Calculated properties

| Crystal | Space group | Case | experiment | Functional | Remark | Result |
|---|---|---|---|---|---|---|
| alpha-Li2O | - | at 5 GPa | - | DFT-PBE | - | hole effective mass (harmonic mean over directions) 1.332 m_0 |
| 2H-SnS2 | - | +1% biaxial strain in the (0001) plane | - | r²SCAN+D3(BJ) | - | hole effective mass (harmonic mean over directions) 0.583 m_0; energy difference ΔE with respect to the unstrained lattice 2.294 meV atom⁻¹; mean in-plane normal stress in the tension-positive convention 1.586 GPa |
| 4H-ZnS | P63mc | - | ZnS (phase not stated): hole mass = 0.57 m_e (average weighted mass) | GLLB-SC | - | hole effective mass (harmonic mean over directions) 0.449 m_0 |
| c-BP | - | at 6 GPa | - | DFT (LDA) | - | hole effective mass (harmonic mean over directions) 0.280 m_0 |
| α-Zr2N2S | - | +2% biaxial strain in the (0001) plane | - | WC | - | hole effective mass (harmonic mean over directions) 0.433 m_0 |
| KYS2 | R-3m | - | - | WC | - | hole effective mass (harmonic mean over directions) 0.541 m_0 |
| HfSiC2 | R3m | - | - | DFT (r2SCAN) | doubtful | hole effective mass (harmonic mean over directions) 1.100 m_0 |
| HgBe2S3 | P3m1 | - | - | DFT (LDA) | - | hole effective mass (harmonic mean over directions) 0.517 m_0 |
| ordered Mg0.5Zn0.5O | P-4m2 | +1.6% biaxial strain in the (100) plane | - | DFT (r2SCAN) | - | hole effective mass (harmonic mean over directions) 0.914 m_0; energy difference ΔE with respect to the unstrained lattice 4.274 meV atom⁻¹; mean in-plane normal stress in the tension-positive convention 3.771 GPa |
| TiSi2C3 | I-4m2 | +2% biaxial strain in the (001) plane | - | GLLB-SC | - | hole effective mass (harmonic mean over directions) 0.757 m_0 |
| hexagonal La2O3 | P-3m1 | -2.4% uniaxial strain along [0001] | - | DFT (LDA) | doubtful | hole effective mass (harmonic mean over directions) 1.713 m_0 |
| TiO2-II | Pbcn | - | TiO2 (anatase, I41/amd): hole mass = 0.8 m_e | DFT-PBEsol | - | hole effective mass (harmonic mean over directions) 1.475 m_0 |
| cubic Na2S | - | - | - | DFT-PBEsol | doubtful | hole effective mass (harmonic mean over directions) 0.940 m_0 |
| ordered Mg0.5Zn0.5Se | P3m1 | - | - | DFT-PBEsol | - | hole effective mass (harmonic mean over directions) 0.334 m_0; Hill shear modulus 19.20 GPa; VRH-averaged elastic modulus E 51.59 GPa; elastic stiffness constant C11 82.40 GPa; elastic stiffness constant C12 43.22 GPa |
| LiKTe | P4/nmm | at 2 GPa | - | DFT (LDA) | doubtful | hole effective mass (harmonic mean over directions) 0.579 m_0 |
| MgS | P63mc | - | - | BLYP | - | hole effective mass (harmonic mean over directions) 0.794 m_0 |
| TiSiC2 | P-4m2 | +2% biaxial strain in the (110) plane | - | BLYP | doubtful | hole effective mass (harmonic mean over directions) 0.818 m_0 |
| 3C-SiC | F-43m | - | hole mass = 0.45 m_e (3C) | TPSS | - | hole effective mass (harmonic mean over directions) 0.508 m_0 |
| wurtzite AlN | - | - | - | PBEsol+D3(BJ) | - | hole effective mass (harmonic mean over directions) 0.677 m_0 |
| tetragonal ZrO2 | - | +1% uniaxial strain along [110] | - | DFT-PBE | doubtful | hole effective mass (harmonic mean over directions) 1.436 m_0 |
| ZnSiN2 | R-3m | -0.8% biaxial strain in the (0001) plane | - | DFT (LDA) | - | hole effective mass (harmonic mean over directions) 0.658 m_0 |
| rocksalt MgSe | - | +1.5% uniaxial strain along [110] | - | RPBE+D3+SOC | - | hole effective mass (harmonic mean over directions) 0.350 m_0; energy difference ΔE with respect to the unstrained lattice 1.504 meV atom⁻¹; σ (uniaxial, tension positive) 1.571 GPa |
| Ag3RbCl4 | Pm-3m | - | - | DFT (LDA) | - | hole effective mass (harmonic mean over directions) 0.746 m_0; Hill shear modulus 11.98 GPa; VRH-averaged elastic modulus E 33.24 GPa; largest normal-mode wavenumber at the simulation cell's Brillouin-zone center 311.9 cm⁻¹; ν (Hill average) 0.388; longitudinal sound velocity vl (polycrystalline) 3.556 km/s |
| GaBNP | P3m1 | - | - | revPBE | - | hole effective mass (harmonic mean over directions) 0.396 m_0 |